DFT results

rVV10 predicts that a neutral Se monovacancy (VSe) (site 1 of 5) in Zr4SnSe5Te5 [P3m1, #156] (45-atom supercell, referenced to the pure elements) has a ΔE_f of 3.20 eV.
optB88-vdW predicts that a neutral Mg monovacancy (VMg) (next to 12 Cu, 1 Mg and 3 Y) in Mg3YCu8 intermetallic [P1, #1] (36-atom supercell, referenced to the pure elements) (remark: doubtful: it includes the strain energy of another functional's geometry) has a ΔE_f of 1.28 eV.
DFT-PBEsol gives a neutral Pt monovacancy (VPt) (site 2 of 3) in La2Pt4InSi3 (lanthanum platinum indium silicide) [P-4m2, #115] (30-atom supercell, referenced to the pure elements) a ΔE_f of 2.00 eV.
DFT-r2SCAN gives a neutral Sb vacancy (site 4 of 5) in Ga5AlAsSb5 [P3m1] (36-atom cell, from the pure elements) (remark: doubtful) a ΔE_f of 3.66 eV.
DFT-PBEsol predicts that neutral interstitial Ga (Ga_i) in Sc3PdGa5 intermetallic [P31m, #157] (27-atom supercell, referenced to the pure elements) has a ΔE_f of 3.07 eV.
OFR2 gives a neutral Ir monovacancy (VIr) (next to 8 Hf, 4 Ir and 2 Rh) in Hf6Ir5Rh intermetallic [P-1, #2] (24-atom supercell, referenced to the pure elements) (remark: doubtful: it includes the strain energy of another functional's geometry) a ΔE_f of 2.50 eV.
MACE-MPA-0 (machine-learned potential) gives a neutral Bi-on-In antisite in Pt9In2Bi [P4/mmm] (24-atom cell, from the pure elements) a ΔE_f of 1.45 eV.
DFT-PBEsol predicts that a neutral Te monovacancy (VTe) in a sheet of Ti2SiAsTe2 (24-atom supercell, referenced to the pure elements) has a ΔE_f of 2.48 eV.